Computed values

compound; system; method; R(H-H) in the transition-state geometry, new bond [Å]; transition-state interatomic distance of the In–H bond broken in the reaction, smaller of two values [Å]; R(In-H) in the transition-state geometry, longer of the two bonds broken [Å]; lower bound on ν‡ (imaginary mode, absolute value) [cm⁻¹]
H-precovered InN(0001); reaction H* + H* → H2(g) (recombinative desorption) at two neighbouring top atoms (In-H and In-H), H on three top atoms in four, 1.30 nm² cell; r²SCAN+rVV10; 0.93; 2.02; 2.07; 489